Zr₂CuAs₃ (P-4m2) by DFT (r2SCAN) -> n(As 4p) per atom summed over filled states 3.7, mean energy of the filled arsenic 4p states measured from the Fermi level -2.92 eV
La3Au2Sn4 (C2/m) by DFT (r2SCAN) -> n(Sn 5s) per atom summed over filled states 1.4, mean energy of the filled tin 5s states measured from the Fermi level -7.64 eV, n(Sn 5p) per atom summed over filled states 2.9, mean energy of the filled tin 5p states measured from the Fermi level -2.56 eV
Tl₂AcNpSe₄ (P2/m) by r2SCAN+rVV10 -> n(Np 6d) per atom summed over filled states 1.9, n(Np 5f) per atom summed over filled states 4.2, neptunium 5f band centre (filled states only, valence band top at zero) -0.68 eV, n(Se 4p) per atom summed over filled states 4.5, selenium 4p band centre (filled states only, valence band top at zero) -2.69 eV
InRh₃Te₅ (P2/m) by DFT (r2SCAN) -> n(In 5s) per atom summed over filled states 1.4, mean energy of the filled indium 5s states measured from the Fermi level -5.22 eV, n(In 5p) per atom summed over filled states 1.8, n(Rh 4d) per atom summed over filled states 8.4, mean energy of the filled rhodium 4d states measured from the Fermi level -3.04 eV, n(Te 5s) per atom summed over filled states 1.8
MgZr₂Rh₅B₂ (P4/mbm) by DFT (r2SCAN) -> n(Zr 4d) per atom summed over filled states 2.9, mean energy of the filled zirconium 4d states measured from the Fermi level -3.17 eV, n(Rh 4d) per atom summed over filled states 8.3, mean energy of the filled rhodium 4d states measured from the Fermi level -3.36 eV, n(B 2p) per atom summed over filled states 2.5, mean energy of the filled boron 2p states measured from the Fermi level -4.63 eV
C8H5BrO3 (P21/c) by r2SCAN+rVV10 -> n(C 2p) per atom summed over filled states 2.6, carbon 2p band centre (filled states only, valence band top at zero) -5.51 eV, n(H 1s) per atom summed over filled states 0.7, hydrogen 1s band centre (filled states only, valence band top at zero) -6.53 eV, n(O 2p) per atom summed over filled states 4.6, oxygen 2p band centre (filled states only, valence band top at zero) -4.24 eV
MoPt₂Ge₂Si (Pmc2₁) by DFT (r2SCAN) -> n(Mo 4d) per atom summed over filled states 5.6, mean energy of the filled molybdenum 4d states measured from the Fermi level -2.88 eV, n(Pt 5d) per atom summed over filled states 8.9, mean energy of the filled platinum 5d states measured from the Fermi level -4.37 eV, n(Ge 4s) per atom summed over filled states 1.4, mean energy of the filled germanium 4s states measured from the Fermi level -9.49 eV
Ca₂Pd₄Sn₃Sb (P-4m2) by DFT (r2SCAN) -> n(Pd 4d) per atom summed over filled states 9.4, mean energy of the filled palladium 4d states measured from the Fermi level -3.41 eV, n(Sn 5s) per atom summed over filled states 1.5, mean energy of the filled tin 5s states measured from the Fermi level -7.60 eV, n(Sn 5p) per atom summed over filled states 3.0, mean energy of the filled tin 5p states measured from the Fermi level -2.93 eV
Ba₄PdO (C2/c) by DFT (r2SCAN) -> n(Ba 5p) per atom summed over filled states 5.9, mean energy of the filled barium 5p states measured from the Fermi level -14.25 eV, n(Pd 4d) per atom summed over filled states 9.7, mean energy of the filled palladium 4d states measured from the Fermi level -2.84 eV, n(O 2p) per atom summed over filled states 5.3, mean energy of the filled oxygen 2p states measured from the Fermi level -3.61 eV
Cs₂Tl₃AgF₁₂ (R-3m) by DFT (r2SCAN) -> n(Cs 5p) per atom summed over filled states 6.0, cesium 5p band centre (filled states only, valence band top at zero) -6.85 eV, n(Tl 6s) per atom summed over filled states 0.6, thallium 6s band centre (filled states only, valence band top at zero) -6.58 eV, n(Tl 6p) per atom summed over filled states 0.5, thallium 6p band centre (filled states only, valence band top at zero) -4.44 eV
Mg₂In₈Sn (P4/mmm) by DFT (r2SCAN) -> n(Sn 5p) per atom summed over filled states 2.4, mean energy of the filled tin 5p states measured from the Fermi level -3.08 eV
Ni4Sb (Imma) by DFT (r2SCAN) -> n(Ni 3d) per atom summed over filled states 8.9, mean energy of the filled nickel 3d states measured from the Fermi level -2.05 eV, n(Sb 5s) per atom summed over filled states 1.6, mean energy of the filled antimony 5s states measured from the Fermi level -11.02 eV, n(Sb 5p) per atom summed over filled states 3.6, mean energy of the filled antimony 5p states measured from the Fermi level -5.34 eV
CsTmMo₂O₈ (P-3m1) by DFT (r2SCAN) -> n(Cs 5p) per atom summed over filled states 6.0, cesium 5p band centre (filled states only, valence band top at zero) -5.37 eV, n(Tm 5d) per atom summed over filled states 1.1, thulium 5d band centre (filled states only, valence band top at zero) -2.41 eV, n(Mo 4d) per atom summed over filled states 3.4, molybdenum 4d band centre (filled states only, valence band top at zero) -3.20 eV
Na₂SrPuBr₈ (P2/m) by r2SCAN+U -> n(Pu 6d) per atom summed over filled states 2.3, n(Pu 5f) per atom summed over filled states 4.9, plutonium 5f band centre (filled states only, valence band top at zero) -2.32 eV, n(Br 4p) per atom summed over filled states 5.5, bromine 4p band centre (filled states only, valence band top at zero) -1.45 eV
TiMn₂GaC₂ (P6₃/mmc) by DFT (r2SCAN) -> n(Ti 3d) per atom summed over filled states 2.9, mean energy of the filled titanium 3d states measured from the Fermi level -3.63 eV, n(Mn 3d) per atom summed over filled states 5.6, mean energy of the filled manganese 3d states measured from the Fermi level -3.11 eV, n(Ga 4s) per atom summed over filled states 1.2, mean energy of the filled gallium 4s states measured from the Fermi level -6.70 eV
Ga₅As₂PS₃ (Pmm2) by DFT (r2SCAN) -> n(Ga 4s) per atom summed over filled states 1.0, gallium 4s band centre (filled states only, valence band top at zero) -7.28 eV, n(Ga 4p) per atom summed over filled states 1.8, n(As 4s) per atom summed over filled states 1.4, arsenic 4s band centre (filled states only, valence band top at zero) -10.86 eV, n(As 4p) per atom summed over filled states 3.7
Sc₃Ag₂Sn (Cmmm) by DFT (r2SCAN) -> n(Sc 3d) per atom summed over filled states 1.9, mean energy of the filled scandium 3d states measured from the Fermi level -1.81 eV, n(Ag 4d) per atom summed over filled states 9.7, mean energy of the filled silver 4d states measured from the Fermi level -5.28 eV, n(Sn 5s) per atom summed over filled states 1.5, mean energy of the filled tin 5s states measured from the Fermi level -7.95 eV
ScPd2Si (Cmcm) by DFT (r2SCAN) -> n(Sc 3d) per atom summed over filled states 1.8, mean energy of the filled scandium 3d states measured from the Fermi level -2.25 eV, n(Pd 4d) per atom summed over filled states 9.2, mean energy of the filled palladium 4d states measured from the Fermi level -3.86 eV, n(Si 3p) per atom summed over filled states 3.0, mean energy of the filled silicon 3p states measured from the Fermi level -4.03 eV
MgTaNbO₆ (P2₁2₁2) by DFT (r2SCAN) -> n(Ta 5d) per atom summed over filled states 2.3, tantalum 5d band centre (filled states only, valence band top at zero) -3.37 eV, n(Nb 4d) per atom summed over filled states 2.5, niobium 4d band centre (filled states only, valence band top at zero) -3.42 eV, n(O 2p) per atom summed over filled states 4.9, oxygen 2p band centre (filled states only, valence band top at zero) -2.11 eV
Ba₂MgAg₃Bi₄ (P-4m2) by r2SCAN+rVV10 -> n(Bi 6p) per atom summed over filled states 4.2, mean energy of the filled bismuth 6p states measured from the Fermi level -2.68 eV
Y₄Ni₂C₅ (Pmm2) by DFT (r2SCAN) -> n(Y 4d) per atom summed over filled states 2.0, mean energy of the filled yttrium 4d states measured from the Fermi level -3.10 eV, n(Ni 3d) per atom summed over filled states 8.7, mean energy of the filled nickel 3d states measured from the Fermi level -2.51 eV, n(C 2p) per atom summed over filled states 3.3, mean energy of the filled carbon 2p states measured from the Fermi level -4.30 eV
Co₄NiIr₄ (I4/mmm) by DFT (r2SCAN) -> n(Co 3d) per atom summed over filled states 7.7, mean energy of the filled cobalt 3d states measured from the Fermi level -2.78 eV, n(Ni 3d) per atom summed over filled states 8.8, mean energy of the filled nickel 3d states measured from the Fermi level -2.06 eV, n(Ir 5d) per atom summed over filled states 7.9, mean energy of the filled iridium 5d states measured from the Fermi level -3.95 eV
CsK₂CoO₂ (I4/mmm) by DFT (r2SCAN) -> n(O 2p) per atom summed over filled states 5.2, oxygen 2p band centre (filled states only, valence band top at zero) -3.53 eV
Tl₅AsS₄Cl₂ (Amm2) by r2SCAN+rVV10 -> n(S 3p) per atom summed over filled states 4.5, sulfur 3p band centre (filled states only, valence band top at zero) -2.31 eV, n(Cl 3p) per atom summed over filled states 5.4, chlorine 3p band centre (filled states only, valence band top at zero) -2.45 eV